Simulation summary

Compound; Space group; System; Method; Remark; Result
Cs3KAu2P2; Pm; neutral F at an interstitial site, 32 atoms/cell; DFT (r2SCAN); -; largest displacement magnitude among host-lattice atoms 0.969 angstrom
Ti6Ni7Al16; Fm-3m; Sn-for-Al substitution (12-fold site), substituted fraction x = 1/16; mBEEF; -; D(E) averaged from about 0.4 eV below to about 0.4 eV above E_F 0.395 states/eV per atom
Ag2Sn; -; film with its surfaces parallel to the (100) planes, thickness ≈ 7 Å, Bi substituted for the outermost Sn; HISS; -; theoretical bandgap 0.0 eV
BeCdSe2; Pmc2_1; (010) surface plane, 13.9 Å thin film; DFT (PBEsol); -; ionization potential (IP) 5.5 eV
CoNiCu2; P-6m2; -; rVV10; -; "D(E) averaged from about 0.4 eV below to about 0.4 eV above E_F 1.026 states/eV per atom; spin polarization near E_F -34.31 %; highest spin magnetic moment among all atomic sites 1.589 μ_B"
hexagonal LaH3O3; -; (0001) surface plane, 3.8 Å thin film; PET-OMat-S (machine-learned potential); -; surface energy γ 0.3 J m⁻²
hcp Ag; -; substitutional Nb, substituted fraction x = 1/36; DFT (r2SCAN); -; "a 2.905 angstrom; c-axis lattice parameter 4.752 angstrom; average distance from the dopant site to its 12 nearest neighbors 2.899 angstrom; volume change per atom 0.087 %"
MgScSe2; R3m; Cl substituting for Se (site 1 of 2), 1 in 14; hybrid DFT (HSE06); doubtful: the cells may differ in a second way, such as a distortion that only some of them made, so their differences needn't come from the stated change; D(E) averaged from about 0.4 eV below to about 0.4 eV above E_F 0.311 states/eV per atom
Mg3Pd5AuZn3; Imm2; -; AM05; -; theoretical bandgap 0.0 eV
La3Mn2Sb3O14; R-3m; Al-for-Mn substitution (8-fold site), substituted fraction x = 1/4; DFT (r2SCAN); doubtful: the moment doesn't fit the electron count, so bands are partly filled on this k-mesh; "M_tot per cell 14.37 μ_B; highest spin magnetic moment among all atomic sites 4.393 μ_B"
TaMo2Se2Te4; P3m1; neutral Mo-on-Ta antisite defect, vs. pure elements, 36 atoms/cell; optB88-vdW; doubtful: it includes the strain energy of another functional's geometry; formation enthalpy 0.5 eV
CaMgSc2Zn4; R-3m; neutral Ca vacancy, 32-atom cell; hybrid DFT (HSE06); -; D(E) averaged from about 0.4 eV below to about 0.4 eV above E_F 0.454 states/eV per atom
RhPt2Ga2; P-3m1; -; PET-OMat-S (machine-learned potential); -; enthalpy of formation -0.5 eV/atom
Y3RhGa3Sn2; -; film with its surfaces parallel to the (10-10) planes, ~12 Å thick, indexed on the ordered crystal's axes, outermost Sn replaced by Ge; SG4; -; D(E) averaged from about 0.2 eV below to about 0.2 eV above E_F 0.363 states/eV per atom
Y2BiO2; I4/mmm; In-for-Bi substitution, substituted fraction x = 1/5; DFT (PBEsol); -; D(E) averaged from about 0.4 eV below to about 0.4 eV above E_F 0.233 states/eV per atom
TaP; P2_1/m; -; mTASK; -; D(E) averaged from about 0.4 eV below to about 0.4 eV above E_F 0.384 states/eV per atom
K2NiF4-type Ba2ZrO4; -; C-for-O substitution (next to 2 Zr), substituted fraction x = 1/20; DFT-LDA; doubtful: it includes the strain energy of another functional's geometry; substitution energy 10.0 eV
Co7Ge; Pmm2; neutral Co-on-Ge antisite defect, 32 atoms/cell; PBEsol+DMFT; -; "largest local d moment surviving at long times in the paramagnet 0.739 μ_B; largest instantaneous d-shell moment m_inst 1.620 μ_B"
P2S3; Pnma; -; r2SCAN+D3(BJ); -; effective mass of electrons 0.40 m0
RbKSe5; Cm; (010) surface, 16.8 Å film; DFT (PBEsol); -; theoretical smallest direct gap 0.730 eV
Ti6AlSnC2; Fm-3m; -; hybrid DFT (HSE06); -; theoretical bandgap 0.0 eV
Ti3Mo2Co; P4/mmm; -; DFT (r2SCAN); -; enthalpy of formation -0.2 eV/atom
Rb2PtTe2; Immm; (100) surface, 4.0 Å film; r2SCAN+SOC; -; surface energy γ 0.5 J m⁻²
RhCoZnAl; F-43m; neutral Zn vacancy, 32-atom cell; AM05; -; D(E) averaged from about 0.4 eV below to about 0.4 eV above E_F 0.906 states/eV per atom
Ga7N2P5; I-4m2; Cd-for-Ga substitution (site 4 of 4), 14.3% Cd doping; DFT (r2SCAN); -; "a 3.653 angstrom; c-axis lattice parameter 37.60 angstrom; average distance from the dopant site to its 4 nearest neighbors 2.544 angstrom; volume change per atom 3.143 %"
Cr3B2; P4/mbm; -; SevenNet-l3i5 (machine-learned potential); -; cell volume per atom 9 Å3/atom
Mg2Rh; I4/mmm; -; DFT (r2SCAN); -; D(E) averaged from about 0.4 eV below to about 0.4 eV above E_F 0.325 states/eV per atom
ZnInAsSe; R3m; (11-20) surface plane, 16.7 Å thin film; rVV10; doubtful: it includes the strain energy of another functional's geometry; surface energy γ 0.5 J m⁻²
YLuH2O2S2; Pm; -; DFT (PBEsol); -; "harmonic mean of the directional hole effective masses 0.953 m0; polycrystalline shear modulus in the Voigt-Reuss-Hill approximation 33.10 GPa; aggregate Young's modulus Y (VRH) 86.80 GPa; highest phonon frequency at q = 0 for the cell used in the calculation 3522 cm⁻¹; E_mix (ref. YHOS and LuHOS, both P21/m) 1.327 meV/atom; Poisson's ratio from the Hill-averaged bulk and shear moduli 0.311"
LaScNiS3; P21/m; (010) surface, 3.7 Å film; hybrid DFT (HSE06); -; theoretical smallest direct gap 1.732 eV
Hf5TiN5; C2/m; (100) surface, 9.4 Å film; optB88-vdW; -; D(E) averaged from about 0.2 eV below to about 0.2 eV above E_F 0.486 states/eV per atom
Pd7Al3; C2/m; -; MACE-MPA-0 (machine-learned potential); -; bulk modulus K 152 GPa